Computed values

KRbAg2O4 [Amm2], at 5 GPa
functional: r²SCAN
a-axis lattice constant: 5.912 Å
b-axis lattice constant: 3.560 Å
lattice constant c: 12.49 Å
theoretical density: 5.105 g/cc
mean NN distance: 2.147 Å
shortest O–X distance (X in the first shell): 1.980 Å

TiV₃In₂C₂ [P3m1]
functional: r²SCAN
a-axis lattice constant: 3.025 Å
lattice constant c: 13.74 Å
theoretical density: 6.927 g/cc
mean NN distance: 2.264 Å

BaInAlTe₄ [P4/nbm]
functional: r²SCAN
a-axis lattice constant: 8.709 Å
lattice constant c: 7.056 Å
theoretical density: 4.899 g/cc
mean NN distance: 2.815 Å
average distance between Ba and its 8 nearest neighbours: 3.630 Å

AlPS2TeSe [P1]
functional: r²SCAN
a-axis lattice constant: 5.842 Å
b-axis lattice constant: 5.994 Å
lattice constant c: 6.039 Å
theoretical density: 3.368 g/cc
mean NN distance: 2.194 Å

B1 CsBr
functional: r²SCAN
a-axis lattice constant: 7.318 Å
theoretical density: 3.607 g/cc
mean NN distance: 3.659 Å
average distance between Cs and its 6 nearest neighbours: 3.659 Å
expt.: a = 7.23 Å (β, rock-salt); CsBr (CsCl type, Pm-3m): density = 4.44 g/cm³ (293 K)

AlGa3N2As2 [P3m1], at 4 GPa
functional: r²SCAN
a-axis lattice constant: 3.536 Å
lattice constant c: 11.66 Å
theoretical density: 5.444 g/cc
mean NN distance: 2.093 Å
average distance from the N site to its 4 nearest neighbors: 2.048 Å

CsRbK₂I₄ [P2/m]
functional: HSE06
a-axis lattice constant: 9.042 Å
b-axis lattice constant: 5.215 Å
lattice constant c: 9.076 Å
theoretical density: 3.307 g/cc
mean NN distance: 3.637 Å
β (conventional cell): 109.4 deg

ordered Sn₀.₁₂₅Ge₀.₂₅Si₀.₆₂₅ [P4̄2m], -1% [001] uniaxial strain
functional: r²SCAN
a-axis lattice constant: 5.653 Å
lattice constant c: 5.574 Å
theoretical density: 3.770 g/cc
mean NN distance: 2.409 Å
shortest Sn–X distance (X in the first shell): 2.532 Å
distance from Sn to its farthest first-shell neighbor: 2.532 Å

RhAsS [P2₁3]
functional: r²SCAN
a-axis lattice constant: 5.808 Å
theoretical density: 7.116 g/cc
mean NN distance: 2.337 Å
expt.: RhAsS (pyrite-type derivative): density = 7.22 g/cm³ (298 K, X-ray density)

YZr2Ni [P4mm]
functional: r²SCAN
a-axis lattice constant: 3.248 Å
lattice constant c: 8.262 Å
theoretical density: 6.288 g/cc
mean NN distance: 2.878 Å

WSi2C3 [Imm2], -0.75% uniaxial strain along [001]
functional: r²SCAN
a-axis lattice constant: 3.039 Å
b-axis lattice constant: 9.635 Å
lattice constant c: 4.578 Å
theoretical density: 6.838 g/cc
mean NN distance: 1.901 Å
shortest Si–X distance (X in the first shell): 1.872 Å

HfTiNbGa [Cmm2]
functional: r²SCAN
a-axis lattice constant: 4.756 Å
b-axis lattice constant: 4.761 Å
lattice constant c: 6.319 Å
theoretical density: 9.029 g/cc
mean NN distance: 2.822 Å
average distance between Hf and its 14 nearest neighbours: 3.080 Å